Calculations on Pt on Si's site at the perfect 60° dislocation in Si (No. 227) (Burgers vector 1/2⟨110⟩, line along ⟨110⟩, glide plane (111), core structure: glide set, with a 5/7 ring and its core atoms paired along the line, one defect per 15.4 Å of line) with dielectric-dependent r²SCAN hybrid on r²SCAN geometries (remark: the same calculation in r2SCAN missed its lab check) yield a defect–dislocation interaction energy at defect charge q = 0, with attraction counted as positive of 1.75 eV.
With dielectric-dependent r²SCAN hybrid on r²SCAN geometries, we obtain for N on C's site at the Si core of the Lomer edge dislocation in SiC (No. 216) (Burgers vector 1/2⟨110⟩, line along ⟨110⟩, glide plane (001), core structure: 5/7 ring, one defect per 12.3 Å of line) (remark: the same calculation in r2SCAN missed its lab check in Si; the crystal between the cell's cores is strongly sheared) a defect–dislocation interaction energy at defect charge q = +1, with attraction counted as positive of 0.65 eV.